Calculated properties

1. amorphous In-Ga oxide (In:Ga = 1:1), O atom (bonded to 2 In and 1 Ga; 3.75 Å from the defect) at an O vacancy (charge +2; the missing O was bonded to 3 In and 1 Ga; nearest metals In at 2.1 Å, Ga at 2.2 Å, In at 2.3 Å, In at 2.6 Å and Ga at 3.4 Å): LAK on r2SCAN geometries (remark: such values missed their lab check; a learned potential made the glass) quadrupole coupling C_Q of ¹⁷O 4.01 MHz
2. amorphous InGaZnO4 of low density (4.75 g/cm³), O atom (bonded to 1 In, 1 Ga and 1 Zn; 3.23 Å from the defect) at an O vacancy holding one H (charge +1; as H on metal; the missing O was bonded to 2 In and 1 Ga; nearest metals Ga at 1.7 Å, In at 2.2 Å, In at 2.3 Å, Ga at 3.0 Å and Zn at 3.1 Å): r²SCAN (remark: not checked against measurements; a learned potential made the glass; without the cell's charged background, about 0.2 eV higher per unit of positive charge; with the core hole its sign may differ) initial-state O 1s binding-energy shift (relative to its element's mean in the defect-free film) 0.08 eV, initial-state O 1s binding-energy shift (relative to the same atom without the defect) -0.13 eV
3. H-transfer step from adsorbed CH2CCHCHCHCCH to the Rh(100) surface, CH2CCHCHCHCCH* → CHCCHCHCHCCH* + H*: rev-vdW-DF2 (remark: this method missed its lab check) activation barrier from the adsorbed reactant 0.24 eV, energy of the transition state relative to the gas-phase reactant -6.34 eV
4. α-cristobalite SiO2(101) with 4.9 single silanols per nm², reaction O-SiH2I* + OH → O-SiHI* + H2O (hydrogen abstraction by a radical; following O-H* + SiH2I2 → O-SiH2I* + HI; the grafted Si is bonded to one O of the surface), 1.63 nm² cell: HSE06-D3(BJ)//r2SCAN+rVV10 (remark: not checked against measurements) reaction energy (from the separated reactants to the separated products) -1.35 eV, reaction energy (from the separated reactants to the separated products, at the best site found) -1.39 eV, reaction energy (from the separated reactants to the adsorbed products, before desorption) -1.88 eV, desorption energy of the gaseous product 0.53 eV
5. W2C (space group P-31m), Ga-on-W substitution, chemical potentials bounded by the elemental phases or spontaneous vacancy formation, competing compounds not considered: RPBE on r2SCAN geometries (remark: not checked against measurements) solution energy (W-rich, Ga from bulk Ga) 1.66 eV, solution energy (C-rich, Ga from bulk Ga) 1.61 eV
6. amorphous In-Ga-Zn-O (In:Ga:Zn = 2:1:3), H atom (neighbours In at 1.92 Å (which has 5 O), In at 2.03 Å (5 O); nearest O at 2.63 and 2.64 Å) at an O vacancy holding two H (charge +2; as one H on metal and a hydroxyl; the missing O was bonded to 3 In and 1 Zn; nearest metals In at 2.1 Å, In at 2.1 Å, Zn at 2.5 Å, In at 2.6 Å and Zn at 3.2 Å): LAK on r2SCAN geometries (remark: such values missed their lab check, which had only other elements; a learned potential made the glass) quadrupole coupling C_Q of ²H 0.058 MHz, field-gradient asymmetry η 0.01
7. pristine (-111) facet of m-HfO2, C atom (in C4H10Ga; bonded to 3 H and C; 2.3 Å above the adsorbate-free surface's top heavy atom) of the adsorbed product of the step GaEt3 → GaEt2* + Et*, at a coverage of 0.76/nm²: HSE06 ΔSCF on r2SCAN+rVV10 geometries (remark: not checked against measurements; the product may have lower forms) core-level C 1s binding-energy shift (relative to C bonded to 3 H and C in gaseous GaEt3) -0.31 eV
8. decomposition of adsorbed MoBr to Mo and Br adatoms on the Si-terminated (10-11) face of hexagonal-phase MoSi2: harmonic transition-state theory on RPBE//rev-vdW-DF2 (remark: no saddle, and the path may rise further) log10 of the forward rate constant in s⁻¹ (200 °C) 2.5, log10 of the forward rate constant in s⁻¹ (300 °C) 4.4, log10 of the forward rate constant in s⁻¹ (400 °C) 5.6
9. Ni2Al3 (space group P-3m1), Na migration by the vacancy mechanism, on Ni's site, paired with a vacancy of Ni: r²SCAN (remark: this method missed its lab check; an upper bound) activation energy of diffusion at a fixed vacancy concentration 1.38 eV
10. homogeneous gas-phase abstraction Rh(η5-C5H4Et)(CO)2 + OH → Rh(cyclo[C(CHCH3)CHCHCHCH])(CO)2 + H2O: transition-state theory with Eckart tunneling on PBE0-D3(BJ)//ωB97X-D3(BJ) (remark: not checked against measurements; overstated, as the saddle lies below the reactants) log10 of the rate constant in cm³ molecule⁻¹ s⁻¹ (100 °C, high-pressure limit) -9.4, log10 of the rate constant in cm³ molecule⁻¹ s⁻¹ (200 °C, high-pressure limit) -9.8, log10 of the rate constant in cm³ molecule⁻¹ s⁻¹ (300 °C, high-pressure limit) -10.2, log10 of the rate constant in cm³ molecule⁻¹ s⁻¹ (400 °C, high-pressure limit) -10.6
11. m-WO3(001), clean surface, etch step SF4(g) → F (on 1 W) + SF3 (on 1 O) (SF4 breaking its S-F bond), A = 1.08 nm² per surface cell: transition-state theory on r2SCAN+rVV10 (remark: not checked against measurements; a higher saddle may lie on the way) log10 of the rate of crossing the barrier in s⁻¹ (from the gas at 1 Torr, per free site, 250 °C) -3.1, log10 of the rate of crossing the barrier in s⁻¹ (from the gas at 1 Torr, per free site, 600 °C) -1.6, log10 of the rate constant of crossing the barrier in s⁻¹ (from the adsorbed state, 25 °C) -9.6, log10 of the rate constant of crossing the barrier in s⁻¹ (from the adsorbed state, 250 °C) -0.3, log10 of the rate constant of crossing the barrier in s⁻¹ (from the adsorbed state, 600 °C) 4.7
12. Ru(cymene)(chd)(a) → Ru(cyclo[C(CH(CH3)2)CHCHC(CH2)CHCH])(chd)(a) + H(a) on the Ru(0001) facet precovered by CO at 5.7 per nm², 1.59 nm² cell, chd: 1,3-cyclohexadiene, cymene: p-cymene: harmonic transition-state theory on RPBE//rev-vdW-DF2 (remark: any barrier to entering the layer is left out; may be too fast, as any rise to the separated fragments isn't counted) log10 of the reaction probability per collision from the gas (300 °C, if the layer doesn't block it) -28.0
13. amorphous In-Ga-Zn-O (In:Ga:Zn = 3:2:1), O atom (bonded to 2 In and 1 Ga at 1.83 to 2.20 Å), undefected host, quenched structure no. 3: r2SCAN with semicore states (remark: such values missed their lab check; a learned potential made the glass) quadrupole coupling C_Q of ¹⁷O 3.86 MHz
14. anatase-phase TiO2(001) slab, bare at the start, after O → 2 Br replacement at 7.0 O sites per nm², A = 1.28 nm² per surface cell: r2SCAN+rVV10 (remark: a rebuilt layer, which a real surface needn't reach; the starting surface has a lower form) mean Bader charge before the modification (surface Ti bonded to 1 Br of the added atoms) 2.32 e, mean Bader charge after the modification (surface Ti bonded to 1 Br of the added atoms) 2.24 e, mean length of the intact back bonds to O before the modification (surface Ti bonded to 1 Br of the added atoms) 1.936 Å, mean length of the intact back bonds to O after the modification (surface Ti bonded to 1 Br of the added atoms) 1.905 Å
15. β-Si3N4 (space group P63/m), Hf-vacancy pair (Hf_Si–V_N), charge -1, on the N site with 3 Si at 1.73 Å, atom: Hf with 4 N at 2.05 to 2.79 Å and 2 Si at 2.55 to 2.63 Å, part of the defect: r2SCAN ΔSCF (remark: such values missed their lab check, which had only other elements; the frozen core may make Hf's shifts 10 to 20% too large) core-level Hf 4f binding-energy shift (relative to Hf on Si's site at charge 0) -1.35 eV, initial-state part of the Hf 4f shift (relative to Hf on Si's site at charge 0) -0.98 eV, final-state (screening) part of the Hf 4f shift (relative to Hf on Si's site at charge 0) -0.37 eV
16. GeCl + GeH3Cl abstraction channel of the gas-phase GeCl2 + GeH3 reaction: PW6B95-D3(BJ) on a saddle from the learned potential OrbMol-v2 (remark: not checked against measurements; DFT didn't confirm this saddle) transition-state electronic energy relative to the separated reactants (doublet path) -19.4 kJ/mol
17. perovskite BaZrO3 with 2 Na for Ba and 1 O vacancy in 8 formula units, lowest arrangement found, stress-free, space group Pmm2, pseudocubic axes a ≤ b ≤ c: GGA-PBEsol (remark: the same calculation in PBEsol on the r2SCAN+rVV10 structure missed its lab check) optical permittivity along a 4.70, optical permittivity along b 4.75, optical permittivity along c 4.62
18. amorphous GaZnO_x (Ga/Zn = 1/5), Ga atom (neighbours O at 1.81, 1.82 and 1.85 Å; H at 1.64 Å; nearest metal Zn at 2.90 Å; 1.64 Å from the defect) at an O vacancy holding two H (charge 0; as two H on metals; the missing O was bonded to 1 Ga and 3 Zn; nearest metals Ga at 1.6 Å, Zn at 2.1 Å, Zn at 2.2 Å, Zn at 3.0 Å and Zn at 3.5 Å): LAK on r2SCAN geometries (remark: such values missed their lab check; a learned potential made the glass; includes a lasting rearrangement of the glass) quadrupole coupling C_Q of ⁷¹Ga -9.0 MHz, field-gradient asymmetry η 0.76
19. AlH(Me-amd) adsorbed on Al/Ru-terminated RuAl(110), Me-amd: N,N'-dimethylacetamidinate: rev-vdW-DF2 C-C bond length within the adsorbate 1.49 Å, Al-H bond length within the adsorbate 1.93 Å
20. B1 MgO, Na-Na pair (Na_Mg–Na_Mg), charge -1, spin 1/2, about C2v symmetry, nucleus: O with 4 Mg at 2.00 to 2.07 Å and 2 Na at 2.21 Å, 3.37 Å from the atom with the most spin: r2SCAN on HSE06 geometries (remark: HSE06, which gave the structure, may spread the hole too far) quadrupole coupling eQVzz/h of ¹⁷O -0.57 MHz, net spin on the atom (in its Voronoi cell) 0.065 electrons
21. prereaction complex for gas-phase formation of Al(CH3)(OOH)Cl and CH4 from Al(CH3)2Cl and H2O2 by protonolysis, 2S+1 = 1: ωB97X-D3(BJ) entropy at 298 K and 1 bar relative to the separated reactants -164.8 J/(mol K), total Hirshfeld charge on the first reactant's atoms -0.20 e
22. RhAl (space group Pm-3m), interstitial P (P_i) diffusion, in 1 bar PH3 + 1 bar H2, dilute limit assumed, compound phases excluded: r2SCAN + harmonic transition-state theory (remark: not checked against measurements; the small cell strains the interstitial, raising its energy; the small cell strains the saddle, raising its energy) log10 of the permeability in atoms/(m s) (100 °C) -63.3, log10 of the permeability in atoms/(m s) (400 °C) -24.7, log10 of the permeability in atoms/(m s) (800 °C) -6.7
23. c-BN, C-vacancy pair (C_N–V_N), charge +1, spin 1/2, about Cs symmetry, nucleus: B with 3 N at 1.50 Å, with the most spin: r2SCAN on HSE06 geometries quadrupole coupling eQVzz/h of ¹¹B 3.13 MHz, net spin on the atom (in its Voronoi cell) 0.234 electrons
24. decomposition of surface-bound Pt(cyclo-CH2CH2CHCHCH2CHCHCH) to adsorbed Pt and adsorbed cyclo-CH2CH2CHCHCH2CHCHCH on platinum (111): optB88-vdW//rev-vdW-DF2 (remark: this method puts whole depositions too far uphill) reaction energy (each species adsorbed separately) 0.56 eV